Simulation summary

orthorhombic SiGe (Pmma), biaxially strained by +2.4% in the (100) plane / PW91 / strain energy 13.29 meV per atom / half-trace of the in-plane stress tensor (compression negative) 3.874 GPa
diamond (carbon), +1% (001) biaxial strain, out-of-plane dimension fixed / SCC-DFTB (tight binding) / strain energy 4.700 meV per atom / half-trace of the in-plane stress tensor (compression negative) 13.06 GPa
tetragonal NaLaHfSnO6 (I-4), uniaxial [110] strain of -1.6% / PET-OMAD-S (machine-learned potential) / strain energy 2.243 meV per atom / uniaxial normal stress (compression negative) -3.706 GPa
orthorhombic GeSiO4 (Cmmm), +2.25% [001]/[100] shear strain / PBE+D3(BJ) / strain energy 2.822 meV per atom / shear stress 4.570 GPa
alpha-silicon nitride (P31c), +2.4% (0001) biaxial strain, out-of-plane dimension fixed / PET-MAD-S 1.6+D3(BJ) (machine-learned potential) / strain energy 19.61 meV per atom / half-trace of the in-plane stress tensor (compression negative) 12.08 GPa
monoclinic ZrTi3O8 (P2/m), biaxially strained by -2% in the (010) plane / GFN1-xTB (tight binding) / strain energy 7.736 meV per atom / half-trace of the in-plane stress tensor (compression negative) -6.469 GPa
tetragonal Pb2HfNbO6 (P4/mmm), biaxially strained by +1.2% in the (110) plane / PET-OMAD-S (machine-learned potential) / strain energy 4.178 meV per atom / half-trace of the in-plane stress tensor (compression negative) 4.037 GPa
tetragonal zirconium dioxide (ZrO2) (P42/nmc), uniaxial [001] strain of -1% / CHGNet 0.3.0 (machine-learned potential) / strain energy 0.710 meV per atom / uniaxial normal stress (compression negative) -1.841 GPa
tetragonal MnFe2Pt4Ni5 (P4mm), uniaxial [001] strain of +1.5% / PET-OMat-S (machine-learned potential) / strain energy 1.348 meV per atom / uniaxial normal stress (compression negative) 2.366 GPa
rhombohedral ZnFe2HfO6 (R3), +1.5% [0001]/[11-20] shear strain / PBE / strain energy 0.333 meV per atom / shear stress 0.613 GPa
monoclinic GeSi3O8 (P2/m), uniaxial [100] strain of +3% / PET-MAD-S 1.6 (machine-learned potential) / strain energy 6.402 meV per atom / uniaxial normal stress (compression negative) 8.237 GPa
tetragonal strontium lanthanum gallate (SrLaGaO4) (I4mm), biaxially strained by -1.5% in the (110) plane / PBE+D3 / strain energy 5.584 meV per atom / half-trace of the in-plane stress tensor (compression negative) -4.357 GPa
beta-K2SO4-type barium orthosilicate, biaxially strained by +0.75% in the (010) plane / PBEsol / strain energy 0.662 meV per atom / half-trace of the in-plane stress tensor (compression negative) 1.093 GPa
HfTi3Si4 (P21/m), -1.5% uniaxial strain along [100] / MACE-MPA-0 (machine-learned potential) / strain energy 2.807 meV per atom / uniaxial normal stress (compression negative) -3.894 GPa
monoclinic Sr2InTaO6 (C2/m), +3% (100) biaxial strain, out-of-plane dimension fixed / PET-OMat-S+D3(BJ) (machine-learned potential) / strain energy 25.57 meV per atom / half-trace of the in-plane stress tensor (compression negative) 9.248 GPa
rhombohedral Bi2FeAlO6 (R3), +2.25% [1-100]/[0001] shear strain / MACE-MPA-0+D3(BJ) (machine-learned potential) / strain energy 0.934 meV per atom / shear stress 1.097 GPa
m-hafnia, -4.5% (010) biaxial strain, out-of-plane dimension fixed / PBE (remark: doubtful) / strain energy 57.65 meV per atom
InAlN2 (P3m1), +1.5% uniaxial strain along [0001], other dimensions held / PET-MAD-S 1.6 (machine-learned potential) / strain energy 3.067 meV per atom / uniaxial normal stress (compression negative) 4.997 GPa
monoclinic InGaPAs (Pm), biaxially strained by +2.4% in the (100) plane / PET-MAD-S 1.6+D3(BJ) (machine-learned potential) / strain energy 7.845 meV per atom / half-trace of the in-plane stress tensor (compression negative) 2.160 GPa
SnSSe, two-dimensional (2D) nanosheet, +0.8% in-plane biaxial strain / PET-MAD-S 1.6 (machine-learned potential) / strain energy 1.472 meV per atom / mean in-plane 2D stress (positive = tensile) 0.712 N/m
monoclinic hafnium titanate (HfTiO4) (P21), +1.6% (001) biaxial strain, out-of-plane dimension fixed / PBEsol / strain energy 7.827 meV per atom / half-trace of the in-plane stress tensor (compression negative) 7.559 GPa
aluminum arsenide (AlAs), biaxially strained by -4.5% in the (001) plane / PBEsol / strain energy 34.37 meV per atom / half-trace of the in-plane stress tensor (compression negative) -5.607 GPa
monoclinic Pt4GeSi3 (Pm), uniaxial [010] strain of -0.8% / CHGNet 0.3.0 (machine-learned potential) (remark: doubtful: it relaxed to a cell whose proportions differ from the given one's by over 8%) / strain energy -0.455 meV per atom / uniaxial normal stress (compression negative) -0.243 GPa
trigonal Cs3Sb2Br9 (P-3m1), +2% uniaxial strain along [1-100] / r2SCAN / strain energy 0.695 meV per atom / uniaxial normal stress (compression negative) 0.277 GPa
orthorhombic BaPbZr2O6 (Pmm2), uniaxial [100] strain of -1.2% / PET-OMat-S (machine-learned potential) / strain energy 1.428 meV per atom / uniaxial normal stress (compression negative) -2.446 GPa
orthorhombic Li2Ga (Cmcm), biaxially strained by +0.5% in the (010) plane / PET-OMat-S (machine-learned potential) / strain energy 0.123 meV per atom / half-trace of the in-plane stress tensor (compression negative) 0.267 GPa
InAl2Sb3 (P3m1), +1.5% uniaxial strain along [1-100], other dimensions held / PET-OMAD-S (machine-learned potential) / strain energy 1.828 meV per atom / uniaxial normal stress (compression negative) 1.228 GPa
PdPtGeSi (Pm), -2% biaxial strain in the (001) plane / PET-OMAD-S (machine-learned potential) / strain energy 8.251 meV per atom / half-trace of the in-plane stress tensor (compression negative) -4.338 GPa
orthorhombic Ba2SrTi3O9 (Cmmm), uniaxial [010] strain of -2.4% / MACE-MPA-0+D3(BJ) (machine-learned potential) / strain energy 6.715 meV per atom / uniaxial normal stress (compression negative) -7.197 GPa
Ge2N2O (Cmc21), -1.6% biaxial strain in the (001) plane / PBEsol / strain energy 4.630 meV per atom / half-trace of the in-plane stress tensor (compression negative) -3.067 GPa
Cs5Sr2As3 (I4/mmm), +1.5% biaxial strain in the (100) plane / PBE / strain energy 1.334 meV per atom / half-trace of the in-plane stress tensor (compression negative) 0.327 GPa
TiWAs2 (Imm2), -1% biaxial strain in the (010) plane / PET-OMat-S (machine-learned potential) / strain energy 2.404 meV per atom / half-trace of the in-plane stress tensor (compression negative) -2.300 GPa